DFT results

Σ17 (410)[001] symmetric tilt grain boundary in rock-salt TiN by r²SCAN -> minimum N–N separation 2.87 Å, minimum N–Ti separation 1.95 Å, minimum Ti–Ti separation 2.83 Å
(10-12) twin–matrix interface in TaN (structure type WC) by r²SCAN -> minimum N–N separation 2.68 Å, minimum N–Ta separation 2.04 Å, minimum Ta–Ta separation 2.87 Å
Σ9 (111)/(-1-15)[1-10] asymmetric tilt grain boundary in rock-salt ZrN by r²SCAN -> minimum N–N separation 2.97 Å, minimum N–Zr separation 2.10 Å, minimum Zr–Zr separation 3.12 Å